Computed values

r2SCAN+rVV10 predicts that Rb4TlI5 (Immm) has a nearest neighbours (Tl–I) of 3.53 Å and a nearest neighbours (Rb–I) of 3.60 Å.
r2SCAN gives SrNiGa2 (Cmcm) a quadrupole coupling size (Ni) of 8.37 MHz, a highest NQR line (Ni) of 4.64 MHz, a field gradient Vzz (Ga) of 6.96 ×10²¹ V/m², a field gradient's asymmetry (Ga) of 0.01, a quadrupole coupling size (Ga) of 28.8 MHz and a highest NQR line (Ga) of 14.4 MHz.
r2SCAN predicts that Tl2Ag3(PO4)3 (C2/c) has a shear modulus of 26.0 GPa, a Young's modulus of 70.6 GPa, a Poisson ratio of 0.36, a density of 6.57 g/cm³, a hydrostatic bulk modulus of 80.3 GPa and a universal anisotropy index of 0.38.
HSE06 gives BaHgNpBr6 (P312) a theoretical least direct gap of 1.29 eV.
r2SCAN predicts that PrNiGe3 (Cmmm) (remark: metallic, and in good metals electrons carry most of the heat) has an electronic thermal conductivity by Wiedemann Franz at 300 K of 23 W/(m K), a bulk over shear modulus of 1.42, a longitudinal sound speed of 5.17 km/s, a transverse sound speed of 3.12 km/s, a mean sound speed of 3.45 km/s, a Debye temperature of 385 K and a minimum lattice thermal conductivity of 0.89 W/(m K).
r2SCAN gives Ti3MoPd2 (Cmmm) a nearest neighbours (Ti–Mo) of 2.68 Å and a nearest neighbours (Ti–Pd) of 2.71 Å.
r2SCAN gives YPdAs (P6_3mc) a reflectance (450 nm) of 52 %, a reflectance (550 nm) of 55 %, a reflectance (633 nm) of 56 % and a reflectance (650 nm) of 56 %.
r2SCAN predicts that CaPdPt (Imma) has a nearest neighbours (Pt–Pt) of 2.70 Å, a nearest neighbours (Pd–Pd) of 2.71 Å and a nearest neighbours (Ca–Pt) of 3.17 Å.
r2SCAN gives Mg3Pd2Ga4 (C2/m) a shear modulus of 32.6 GPa, a Young's modulus of 87.0 GPa, a Poisson ratio of 0.33, a density of 6.18 g/cm³, a hydrostatic bulk modulus of 84.4 GPa and a universal anisotropy index of 1.5.
HSE06 gives C14H12B2O4 (P2_1/c) a theoretical least direct gap of 3.41 eV and a theoretical band gap with spin-orbit coupling of 3.24 eV.
r2SCAN+rVV10 shifted to the HSE06 gap predicts that C11H15N5O3 (P-1) has a refractive index at 589 nm (at 12° from a) of 1.54, a refractive index at 589 nm (perpendicular to the ac plane) of 1.91 and a refractive index at 589 nm (at 30° from c) of 1.94.
r2SCAN predicts that Mg3Au12In (P4/mmm) has an interband ε2 (0.5 eV) of 78, an interband ε2 (0.75 eV) of 25, an interband ε2 (1 eV) of 11, an interband ε2 (1.25 eV) of 5.8, an interband ε2 (1.5 eV) of 4.2 and an interband ε2 (2 eV) of 7.7.
r2SCAN gives BeCr2Se4 (Fd-3m) a nearest neighbours (Be–Se) of 2.27 Å and a nearest neighbours (Cr–Se) of 2.53 Å.
r2SCAN gives La3MgCo (C2/m) a plasma frequency of 2.15 eV, a rms Fermi velocity of 2.28 ×10⁵ m/s, a resistivity times mean free path of 26.3 ×10⁻¹⁶ Ω m², a lowest plasma frequency of 2.06 eV, a highest plasma frequency of 2.26 eV and a resistivity times mean free path along best axis of 23.9 ×10⁻¹⁶ Ω m².
r2SCAN gives Ga4Sb2O9 (Pbam) an electron density of states mass of 0.73 m_e, an effective density of conduction states at 300 K of 1.6e+19 per cm³, a distance to the next conduction band of 0.81 eV, a hole mass of 3.1 m_e, a hole density of states mass of 6.1 m_e and an effective density of valence states at 300 K of 3.7e+20 per cm³.
HSE06 predicts that Mg2CrTa2O8 (P-1) has a theoretical least direct gap of 2.84 eV and a theoretical band gap with spin-orbit coupling of 2.81 eV.